a-In-Zn-O (cation ratio In:Zn = 2:1), In atom (bonded to 5 O; 3.83 Å from the defect) at interstitial H (charge -1; as H on metal; nearest metals In at 1.8 Å, In at 1.9 Å, In at 3.0 Å, In at 3.4 Å and Zn at 3.7 Å)
functional: DFT-r2SCAN
remark: such values missed their lab check, which had only other elements; a learned potential made the glass; usually not the lowest form at this charge; includes a lasting rearrangement of the glass
¹¹⁵In quadrupole coupling C_Q (eQV_zz/h): -191 MHz
EFG tensor asymmetry: 0.52

WSi2 (I4/mmm), interstitial C, another low site, C next to 2 W and 4 Si, 1.61 Å from the nearest ideal W site
functional: DFT-r2SCAN
remark: rough, from a coarse k-mesh
defect relaxation volume: 12.1 Å^3

otherwise H-terminated Si(001)-2×1, band of the Si-H stretch of SiH bonded to three Si (one mode per cell) at the reacting site after the step Ge2H6(g) → Ge2H5* + H* (at the two atoms of one dimer (bare Si and bare Si)), 2.4 nm² per periodic cell
functional: r²SCAN+rVV10
remark: the product may have lower forms
average length of the stretching bonds: 1.493 Å
Cartesian interatomic force constant along the bond: 16.1 eV/Å²

non-crystalline Ga2O3, O atom (bonded to 3 Ga; 3.11 Å from the defect) at an O vacancy holding one H (charge +1; as H on metal; the missing O was bonded to 3 Ga; nearest metals Ga at 1.9 Å, Ga at 2.2 Å, Ga at 2.6 Å, Ga at 2.7 Å and Ga at 2.9 Å)
functional: DFT-r2SCAN
remark: not checked against measurements; a learned potential made the glass; without the cell's charged background, about 0.2 eV higher per unit of positive charge; with the core hole its sign may differ
initial-state O 1s core-level binding energy shift relative to the O average in the defect-free film: 0.36 eV
initial-state contribution to the O 1s binding energy shift, referenced to the same atom with no defect present: 0.07 eV

borophosphosilicate glass with three B and two P to 14 Si (modelled as Si28B6P4O75), reaction Si-O + HBr → Si-Br + H-O of one molecule with one Si-O bond, at one 1.63 Å bond picked as typical, with the attacked Si bonded to 4 O, and the leaving O to 2 Si at an angle of 141° to the bond
functional: r²SCAN+rVV10
remark: the glass is a bond-switching model
ΔZPE of the pre-reaction complex (vs. free molecule + bare glass): 0.06 eV
ΔE_ZPE at the TS (vs. free gas + empty glass): 0.08 eV
ZPVE contribution to the reaction energy ΔE_r (w.r.t. the gas-phase reactant and guest-free glass): 0.15 eV

water-induced Si–O bond scission in aqueous Si(OH)2F-OSi(OH)3 (a molecular model of SiO2), 1 further explicit water, in pure water, associative path
functional: PBE0-D3(BJ)/SMD//B3LYP-D4
remark: this method missed its lab check; in ωB97M-V/SMD it lies below a neighboring minimum, so is no barrier from that side
ΔG(TS3, Si–O cleavage) vs. separated reactants at 25 °C: 54.2 kJ/mol

amorphous SiO2 with 4.1 OH per nm², band of the skeletal bend at CH bonded to two C and Ru (mixed with the bend of CH bonded to two C and Ru; skeletal bend at Ru bonded to five C and two O; one mode per cell) at the reacting site before the step O-H* + O-Ru(EtCp)* → (O)2Ru* + EtCpH (earlier: Ru(EtCp)(dmpd) binds at O-H and loses dmpd as Hdmpd; dmpd = 2,4-dimethylpentadienyl), 1.5 nm² cell
functional: rev-vdW-DF2
remark: not checked against measurements; one small patch, and a learned potential made the glass
IR intensity per cell with the field normal to the surface: 0.1 km/mol

wurtzite AlN (P6_3mc, hexagonal), Ir substitutional on Al, total spin moment of 3 μB in the -1 charge state and 2 μB in the -2 charge state
functional: DD-r²SCAN
mass-weighted structural difference ΔQ = (Σ m_i ΔR_i²)^½ between charge states -1 and -2: 5.22 amu^½ Å
largest atomic displacement between the -1 and -2 charge states: 0.35 Å

amorphous In-Ga-Zn oxide (In:Ga:Zn = 3:1:1), Ga atom (bonded to 4 O; 2.36 Å from the defect) at interstitial H (charge -1; as a hydroxyl; nearest metals Ga at 2.4 Å, Zn at 2.5 Å, In at 2.6 Å, In at 2.8 Å and In at 2.9 Å)
functional: DFT-r2SCAN
remark: not checked against measurements; a learned potential made the glass; it may ionize in a larger cell; metals trap two of the electrons, and in HSE06 such forms are almost never as stable as charge +1; includes a lasting rearrangement of the glass; without the cell's charged background, about 0.2 eV higher per unit of positive charge; with the core hole its sign may differ
initial-state Ga 1s core-level binding energy shift relative to the Ga average in the defect-free film: 0.36 eV
initial-state contribution to the Ga 1s binding energy shift, referenced to the same atom with no defect present: 0.36 eV

Ni3Si (Pm-3m, cubic), Ag substitutional on Si, element-rich limits at μ_i = μ_i(pure element) or where a vacancy formation energy reaches zero, other compounds neglected
functional: PBEsol on r²SCAN geometries
remark: not checked against measurements
solution energy of Ag under Ni-rich conditions, relative to bulk Ag: 1.48 eV
solution energy of Ag under Si-rich conditions, relative to bulk Ag: 3.60 eV

2H-S2W (P6_3/mmc, hexagonal), defect pair of a N substitutional on S and a Nb substitutional on W, 2H polytype, at the measured lattice, charge 0, Cs symmetry, local vibrational mode: the highest of 5
functional: RPBE
harmonic frequency: 614 cm-1

tetragonal SrTiO3 (I4/mcm), Ru on Ti's site, net spin 1 μB at charge -1 and 0 μB at charge -2
functional: DFT-r2SCAN
remark: depends on the cell's size; may include a distortion of the host itself
mass-weighted structural difference ΔQ = (Σ m_i ΔR_i²)^½ between charge states -1 and -2: 1.10 amu^½ Å
largest atomic displacement between the -1 and -2 charge states: 0.05 Å

H2 adsorbed on Al-terminated Al3Ta(110) precovered with 6.5 I per nm², 1.4 nm² cell
functional: optB88-vdW//rev-vdW-DF2
remark: the same calculation in rev-vdW-DF2 missed its lab check on clean surfaces; the layer has a lower arrangement that the search missed
binding energy to the surface (negative if bound): -0.07 eV
change in adsorption energy relative to the clean surface (positive = weaker binding): 0.00 eV

Ti(0001) (clean surface), O atom (in C4MoO4; bonded to C, and to 3 Ti of the surface; one of 3 alike) of reacted Mo(CO)6 (split into C4MoO4 (on Ti), C (on Ti), O (on Ti) and CO (on Ti)), surface coverage 0.84 nm⁻²
functional: r²SCAN+rVV10
remark: other products may be lower
d(O–C): 1.41 Å
shortest O–Ti_surf bond distance: 2.00 Å
distance from O to the farthest surface Ti atom bonded to it: 2.20 Å
z coordinate relative to the highest non-hydrogen atom of the slab without adsorbate: 1.2 Å

PdSi (Pnma, orthorhombic), freestanding 0.61-nm-thick (001)-oriented thin film, [100] transport at 300 K, 8 atomic layers, two Si-terminated surfaces with an as-cut outer Si–Pd interlayer distance of 0.73 Å
functional: RPBE on rescaled r²SCAN geometries
remark: not checked against measurements
ballistic conductance divided by width (G_b/W): 3.32 G₀/nm
ballistic conductance per unit cross-sectional area: 0.415 ×10¹⁵ S/m²
ballistic G/A as a fraction of the bulk value: 0.714
bulk-normalized conductivity (CRTA, same τ as bulk): 0.308

Pt (Fm-3m, cubic), freestanding 1.13-nm-thick (111)-oriented thin film, slab of 5 atomic layers, ordered O adlayer (7.5 atoms/nm²) on the top surface, 300 K, transport along [1-21]
functional: PBEsol + non-self-consistent spin-orbit coupling
remark: not checked against measurements
G_ball/W (ΔE_F = -0.2 eV): 17.3 G₀/nm
G_ball/W (ΔE_F = -0.1 eV): 17.3 G₀/nm
G_ball/W (ΔE_F = +0.1 eV): 14.6 G₀/nm
G_ball/W (ΔE_F = +0.2 eV): 14.1 G₀/nm